DFT results

r2SCAN gives FeCoMn [P3m1] (remark: doubtful: it includes the strain energy of another functional's geometry) a formation energy of 0.38 eV per atom.
optB88-vdW predicts that Sc2InGaSe6 [P-3m1] has a formation energy of -0.97 eV per atom.